DFT results

| compound | symmetry | case | theory | remark | E_d (any lasting lattice damage) [eV] | threshold displacement energy for Frenkel pair formation (not necessarily involving the struck atom) [eV] |
|---|---|---|---|---|---|---|
| aluminum oxide Al₂O₃ | - | oxygen recoil atom, corundum structure, bonded to 4 Al, 190-atom cell at 0 K, kicked about 3° off [-1010], 48° from pointing at a bonded neighbour, on a line that passes 0.1 Å from the O atom 2.5 Å ahead | r2SCAN molecular dynamics | this method missed its lab check in oxides; the damage healed quickly in one run near room temperature | 21.6 | 21.6 |
| aluminum nitride AlN | #186 | aluminum recoil atom, wurtzite structure, bonded to 4 N, 192-atom cell at 0 K, kicked along [-0.51 0.89 -0.38 -1], 42° from pointing at a bonded neighbour, on a line that passes 0.5 Å from the N atom 4.3 Å ahead | r2SCAN molecular dynamics | not checked against measurements | 49.1 | 49.1 |
| MgO | Fm-3m | recoiling O atom, bonded to 6 Mg, 184-atom cell at 0 K, kicked along [0.2 -0.44 1], 26° from pointing at a bonded neighbour, on a line that passes 0.8 Å from the Mg atom 4.6 Å ahead | r2SCAN molecular dynamics | this method missed its lab check in oxides | 41.0 | 41.0 |
| Ge | #227 | germanium recoil atom, bonded to 4 Ge, 144-atom cell at 0 K, kicked along [-1 -0.32 -0.49], 54° from pointing at a bonded neighbour, on a line that passes 0.6 Å from the Ge atom 4.7 Å ahead | r2SCAN molecular dynamics | not checked against measurements | 13.7 | 13.7 |
| Si₃N₄ | - | nitrogen recoil atom, β-Si3N4 structure, off the threefold axes, bonded to 3 Si, 182-atom cell at 0 K, kicked along [-0.28 -0.4 0.68 1], 27° from pointing at a bonded neighbour, on a line that passes 0.5 Å from the N atom 2.8 Å ahead | r2SCAN molecular dynamics | not checked against measurements | 26.0 | 26.0 |
| GaAs | F-43m | recoiling As atom, bonded to 4 Ga, 144-atom cell at 0 K, kicked along [0.75 0.4 1], 54° from pointing at a bonded neighbour, on a line that passes 1.3 Å from the As atom 3.8 Å ahead | r2SCAN molecular dynamics | not checked against measurements | 13.7 | 15.0 |
| hafnium oxide HfO₂ | - | oxygen recoil atom, monoclinic baddeleyite structure, axes a < b < c, β = 99°, bonded to 4 Hf, 192-atom cell at 0 K, kicked along [-1 0.34 0.28], 20° from pointing at a bonded neighbour, on a line that passes 0.7 Å from the Hf atom 2.0 Å ahead | r2SCAN molecular dynamics | this method missed its lab check in oxides; the pseudopotentials are a few % off in the closest collision | 28.4 | 28.4 |
| SiO₂ | - | oxygen recoil atom, α-quartz structure, bonded to 2 Si, 180-atom cell at 0 K, kicked about 3° off [0001], 68° from pointing at a bonded neighbour, on a line that passes 1.2 Å from the O atom 3.0 Å ahead | r2SCAN molecular dynamics | this method missed its lab check in oxides | 13.7 | 13.7 |
| SiC | #216 | carbon recoil atom, bonded to 4 Si, 184-atom cell at 0 K, kicked about 3° off [110], 33° from pointing at a bonded neighbour, on a line that passes 0.2 Å from the C atom 3.1 Å ahead | r2SCAN molecular dynamics | not checked against measurements | 23.7 | 26.0 |
| Si | Fd-3m | recoiling Si atom, bonded to 4 Si, 144-atom cell at 0 K, kicked along [-0.49 -1 -0.87], 56° from pointing at a bonded neighbour, on a line that passes 1.4 Å from the Si atom 3.6 Å ahead | r2SCAN molecular dynamics | not checked against measurements; may be too low, as the damage wasn't relaxed | 18.0 | 18.0 |